Calculated properties

[r²SCAN] low quartz (SiO2), Se-on-O substitution, charge 0, atom: Si with 3 O at 1.61 to 1.62 Å and 1 Se at 2.21 Å, 2.2 Å from the defect: QTAIM atomic charge of Si in the ground state = 3.06 e, change in Si Bader charge relative to the perfect crystal = -0.17 e
[r2SCAN on r2SCAN+rVV10 geometries] bare Si(100) in the p(2×2) buckled-dimer reconstruction, surface Si atom (bonded to 3 Si, and to Cl of the adsorbate; 0.3 Å below the adsorbate-free surface's top heavy atom) beside the adsorbed product of the step MoO2Cl2 → MoO2Cl* + Cl*, coverage 0.85 per nm² (remark: the product may have lower forms; less sure, as electrons probably drifted into a level that the hole pulls down): final-state Bader charge of Si, including the core-hole charge = -0.52 e
[r²SCAN] beta-Si3N4 (P63/m, hexagonal), P-H pair (P_Si–H_i), charge -2: avg. Bader charge (2 Si sites, 3.0 Å from defect center) = 3.08 e, q_Bader(Si) for one atom 3.1 Å from the defect center = 3.07 e, q_Bader(Si) for one atom 3.2 Å from the defect center = 3.09 e, avg. Bader charge (2 N sites, 3.3 Å from defect center) = -2.31 e, q_Bader(Si) for one atom 3.4 Å from the defect center = 3.09 e, q_Bader(N) for one atom 3.4 Å from the defect center = -2.31 e
[r²SCAN] 4H-SiC (P63mc), F on C's site, 4H polytype, charge +1, on the C site with 4 Si at 1.89 Å: avg. Bader charge (2 Si sites, 1.8 Å from defect center) = 2.79 e, avg. Bader charge (2 Si sites, 2.6 Å from defect center) = 2.05 e, avg. Bader charge (4 C sites, 2.6 Å from defect center) = -2.75 e, avg. Bader charge (2 Si sites, 2.9 Å from defect center) = 2.74 e, avg. Bader charge (3 C sites, 3.1 Å from defect center) = -2.69 e, q_Bader(C) for one atom 3.2 Å from the defect center = -2.71 e